{"formula": "(001) surface of rutile (P42/mnm) TiO2", "case": "with water at a chemical potential of -1.5 eV from a free molecule's energy at 0 K, lowest termination found", "xc": "r²SCAN+rVV10", "remark": "this method missed its lab check", "surface energy [J/m²]": 1.61}
{"formula": "monoclinic HfO₂ (P21/c) (-111) surface", "case": "with water at a chemical potential of -1.5 eV from a free molecule's energy at 0 K, lowest termination found", "xc": "r²SCAN+rVV10", "remark": "this method missed its lab check", "surface energy [J/m²]": 1.42}
{"formula": "(001) surface of antipolar orthorhombic (Pbca) Hf0.5Zr0.5O2", "case": "long axis a, with water at a chemical potential of -1.0 eV from a free molecule's energy at 0 K, lowest termination found", "xc": "r²SCAN+rVV10", "remark": "this method missed its lab check", "surface energy [J/m²]": 1.15}
{"formula": "the (-101) surface of monoclinic (P21/c) ZrO2", "case": "with water at a chemical potential of -1.5 eV from a free molecule's energy at 0 K, lowest termination found", "xc": "r²SCAN+rVV10", "remark": "this method missed its lab check", "surface energy [J/m²]": 1.55}
{"formula": "(0001) surface of α (corundum, R-3c) Al2O3", "case": "with water at a chemical potential of -1.5 eV from a free molecule's energy at 0 K, lowest termination found", "xc": "r²SCAN+rVV10", "remark": "this method missed its lab check", "surface energy [J/m²]": 1.93}
{"formula": "(10-10) surface of wurtzite (P63mc) AlN", "case": "with water at a chemical potential of -1.0 eV from a free molecule's energy at 0 K, lowest termination found", "xc": "r²SCAN+rVV10", "remark": "this method missed its lab check", "surface energy [J/m²]": -0.48}
{"formula": "(100) surface of rutile (P42/mnm) SnO2", "case": "bare, lowest termination found", "xc": "r²SCAN+rVV10", "remark": "not checked against measurements", "surface energy [J/m²]": 1.68}
{"formula": "(110) surface of rock salt (Fm-3m) MgO", "case": "with water at a chemical potential of -1.5 eV from a free molecule's energy at 0 K, lowest termination found", "xc": "r²SCAN+rVV10", "remark": "this method missed its lab check", "surface energy [J/m²]": 1.74}